Rh(acac)3 adsorbed on Rh(111) precovered with 3.2 C2H5 per nm², 1.57 nm² cell, acac: acetylacetonate by rev-vdW-DF2 → shortest C–Rh bond length between adsorbate and surface 2.15 Å, shortest O–Rh bond length between adsorbate and surface 2.03 Å, longest carbon-carbon bond length in the adsorbate 1.52 Å, maximum Rh–O bond distance in the adsorbate 2.07 Å, maximum C–O bond distance in the adsorbate 1.41 Å